Computed values

V_O with 2 added H near the a-HfO₂/a-SiO₂ interface, z = 0.8 Å into amorphous SiO₂, with z = 0 at interface 1 by r2SCAN (remark: one site in one model; a metastable level in HSE06; the same calculation in HSE06 missed its lab check) -> +2/+1 CTL referenced to the VBM of amorphous HfO₂ 3.85 eV, +1/0 CTL referenced to the VBM of amorphous HfO₂ 0.60 eV
(0001)-oriented AlN with three-quarters of a monolayer of fluorine atoms, referenced to the topmost aluminum layer, C atom (bonded to H, N and C; C-N 1.35 Å, C-C 1.38 Å) of intact adsorbed pyridine, adsorption density 1.00 nm⁻² by r2SCAN ΔSCF on r2SCAN+rVV10 geometries (remark: its lab check passed, but had no case like this; the slab has an unscreened polarization field; the slab's own field lowers the top's lines by roughly 0.55 eV against the substrate's; a bond of the surface opens) -> binding energy E_b of the carbon 1s level with respect to the vacuum level of the surface without adsorbates (calibrated to one measured line) 291.49 eV